Simulation summary

Formula  Symmetry  Theory  Remark  Result
KCdAuS2  P2/c, no. 13  HSE06  -  computed least direct gap 3.42 eV; computed band gap with spin-orbit coupling 2.92 eV; computed least direct gap with spin-orbit coupling 3.32 eV
NaPdUSe3  Cmcm, no. 63  HSE06  -  computed least direct gap 0.86 eV
K2As2Se3S  P1  r2SCAN+rVV10  -  computed least direct gap 1.83 eV
LaSb3S6  P21/m  HSE06  -  computed least direct gap 1.61 eV; computed band gap with spin-orbit coupling 1.52 eV; computed least direct gap with spin-orbit coupling 1.57 eV
Sc(NH3)3Cl3  P-1, no. 2  r2SCAN+rVV10  -  computed least direct gap 4.63 eV
C6H4ClCu2N5  Cc, no. 9  r2SCAN+rVV10  -  computed least direct gap 1.37 eV
Cs2LiTlBr6  Fm-3m, no. 225  r2SCAN+rVV10  -  computed least direct gap 0.98 eV; computed band gap with spin-orbit coupling 0.90 eV
MnAl2Cl8  C2/c, no. 15  HSE06  -  computed least direct gap 5.64 eV
EuY2F8  Cm, no. 8  HSE06  -  computed least direct gap 3.94 eV
Li2MnNpS4  P2/m  HSE06  -  computed least direct gap 1.93 eV
RbSmHgTe3  Cmcm, no. 63  HSE06  4f levels left out  computed least direct gap 1.63 eV; computed band gap with spin-orbit coupling 1.41 eV; computed least direct gap with spin-orbit coupling 1.41 eV
CsLiThF6  P312, no. 149  HSE06  -  computed least direct gap 8.40 eV; computed band gap with spin-orbit coupling 7.94 eV; computed least direct gap with spin-orbit coupling 8.22 eV
HgPuSnCl6  P312, no. 149  HSE06  -  computed least direct gap 1.06 eV
BaV2O6  P2_1/c, no. 14  HSE06  -  computed least direct gap 3.62 eV; computed band gap with spin-orbit coupling 3.62 eV
GdSiBO5  P3_1, no. 144  HSE06  -  computed least direct gap 7.16 eV
Ba3NSe  C2/c, no. 15  HSE06  -  computed least direct gap 0.13 eV; computed band gap with spin-orbit coupling 0.10 eV; computed least direct gap with spin-orbit coupling 0.12 eV
Cs3Pa2UAs6  C2/m, no. 12  HSE06  -  computed least direct gap 1.35 eV
CeZr2F11  Ibam, no. 72  HSE06  -  computed least direct gap 4.26 eV
K2P3  Fddd, no. 70  r2SCAN+rVV10  -  computed least direct gap 1.23 eV
C19H16N2O  P-1  HSE06  -  computed least direct gap 3.63 eV; computed band gap with spin-orbit coupling 3.61 eV
KScGeBr6  P-31c, no. 163  HSE06  -  computed least direct gap 3.83 eV; computed band gap with spin-orbit coupling 3.79 eV
RbUOSe2  P2_1/m, no. 11  HSE06  -  computed least direct gap 2.70 eV
Rb3NaIrO6  R-3c, no. 167  HSE06  -  computed least direct gap 1.33 eV
Rb3PrPm2O6  C2/m, no. 12  HSE06  4f levels left out  computed least direct gap 4.91 eV
Na2Li8U11W2O44  P-1, no. 2  HSE06  -  computed least direct gap 3.29 eV; computed band gap with spin-orbit coupling 2.88 eV; computed least direct gap with spin-orbit coupling 2.90 eV
Rb3TlNp2Se6  C2/m, no. 12  HSE06  -  computed least direct gap 1.44 eV
Rb5AuP2  P6_3/mmc, no. 194  HSE06  -  computed least direct gap 1.08 eV; computed band gap with spin-orbit coupling 0.87 eV; computed least direct gap with spin-orbit coupling 1.01 eV
BaAg2TiSe3S  P1, no. 1  r2SCAN+rVV10  -  computed least direct gap 0.73 eV
Cs2NaRuOF5  I4mm, no. 107  r2SCAN  -  computed least direct gap 1.63 eV
Fr2MnCl4  I4/mmm  HSE06  -  computed least direct gap 5.39 eV; computed band gap with spin-orbit coupling 5.16 eV
KSbO(OH)4  P-1, no. 2  HSE06  -  computed least direct gap 5.30 eV; computed band gap with spin-orbit coupling 5.28 eV; computed least direct gap with spin-orbit coupling 5.31 eV
Na2Mg2BiP  P4mm  HSE06  -  computed least direct gap 0.98 eV; computed band gap with spin-orbit coupling 0.52 eV; computed least direct gap with spin-orbit coupling 0.52 eV